Simulation summary

As substituting for Sb in Ti5CuSb3 (P63/mcm) (1 in 12) was studied in HSE06, where its substitution energy equals -0.7 eV.
Within PBEsol, a Ge substitutional (14-fold site) in omega-Ti (1 in 36) is found to have a substitution energy of -1.3 eV.
Within r2SCAN+D3(BJ)-ATM, S incorporated on the As sublattice in ordered In0.75Al0.25As (I-42m, #121) (1 in 16) is found to have a substitution energy of 0.1 eV.
Within r²SCAN, Tl incorporated on the Si sublattice (site 1 of 2) in beta-B3Si (1 in 16) is found to have a substitution energy of 2.8 eV.